Computed values

compound & theory & shortest interfacial C–Al bond, adsorbate C to surface Al [Å] & longest C-H bond length in the adsorbate [Å] & adsorbate C–C bond length [Å] \\
\hline
adsorbed CH$_2$CH on Al-terminated NiAl(100) & rev-vdW-DF2 & 2.03 & 1.13 & 1.54 \\